RPBE//rev-vdW-DF2 predicts that the bond scission of adsorbed CH3C(O)2CHC(CH2)O that gives CH3C(O)2CHC(CH)O* and H* on rhodium (100) has a forward barrier Ea,fwd, referenced to the adsorbed reactant of 0.81 eV. r²SCAN+rVV10//rev-vdW-DF2 gives Cu(dmap)2(ads) → Cu(CH3N(CH3)CH2CH(CH2)O)(dmap)(ads) + H(ads) on θ-CuAl2(001) with Al termination and 5.5 C2H5/nm² preadsorbed (1.83 nm² cell, dmap: 1-dimethylamino-2-propoxide) (remark: the same calculation in rev-vdW-DF2 missed its lab check on clean surfaces' barriers; the surface itself rearranges; the layer rearranges into a higher form than its reference, and a lower one may exist; an adsorbed state may be short-lived; it may split as it lands) a forward barrier Ea,fwd, referenced to the adsorbed reactant of 1.85 eV. rev-vdW-DF2 gives the reaction Mo((CH3)3CN)2(N(CH3)2)2* → Mo(CH3C(CH2)(CH3)N)((CH3)3CN)(N(CH3)2)2* + H* on Si-terminated tetragonal MoSi2(112) precovered with 4.8 CH3 per nm² (1.65 nm² cell) (remark: this method missed its lab check on clean surfaces' barriers; the surface itself rearranges; the layer rearranges into a higher form than its reference, and a lower one may exist) a forward barrier Ea,fwd, referenced to the adsorbed reactant of 2.57 eV and an ETS relative to the gas-phase reactant of 1.99 eV. r²SCAN+rVV10//rev-vdW-DF2 predicts that NH3(a) → NH2(a) + H(a) on the Ir(111) surface with a preadsorbed oxygen density of 9.7 atoms/nm² (1.03 nm² cell) (remark: the same calculation in rev-vdW-DF2 missed its lab check on clean surfaces' barriers; the layer rearranges into a higher form than its reference, and a lower one may exist; the barrier may be too high, as the path starts above the reactants' lowest state; the search may have missed a lower arrangement of the layer) has a forward barrier Ea,fwd, referenced to the adsorbed reactant of 1.96 eV and an Ea,rev (from separately adsorbed products) of 0.51 eV. optB88-vdW//rev-vdW-DF2 predicts that the elementary step HCHO(ads) → CH2(ads) + O(ads) on Mo(110) at a toluene precoverage of 1.1 nm⁻² (1.75 nm² cell) (remark: the same calculation in rev-vdW-DF2 missed its lab check on clean surfaces' barriers) has a forward barrier Ea,fwd, referenced to the adsorbed reactant of 0.38 eV and an Ea,rev (from separately adsorbed products) of 1.93 eV. rev-vdW-DF2 gives the reaction Ru(CH2CHCHCH2)(PhEt)* → Ru(cyclo[C(CHCH3)CHCHCHCHCH])(CH2CHCHCH2)* + H* on Ru(0001) precovered with 10.1 H per nm² (1.59 nm² cell, PhEt: ethylbenzene) (remark: this method missed its lab check on clean surfaces' barriers; an adsorbate's ring lies on the surface, and has nearly left its metal; the search may have missed a lower arrangement of the layer) a forward barrier Ea,fwd, referenced to the adsorbed reactant of 0.46 eV. rev-vdW-DF2 gives the step in which adsorbed cyclo[CH(SiCl2)CHCHCHCH] gives up Cl to the Si/Ti-terminated TiSi2(131) surface of the C54 phase (axes a < b < c), leaving cyclo[CH(SiCl)CHCHCHCH]* (remark: this method missed its lab check; the saddle has no imaginary mode on a rigid slab; the barrier may be too low, as DFT didn't follow the whole path) a forward barrier Ea,fwd, referenced to the adsorbed reactant of 0.13 eV. RPBE//rev-vdW-DF2 gives the reaction cyclo[CCHCHCHCH]* → CHCHCHCCH* on Co/Si-terminated CoSi2(110) (remark: the saddle is mainly another motion than the bond's breaking) a forward barrier Ea,fwd, referenced to the adsorbed reactant of 1.31 eV.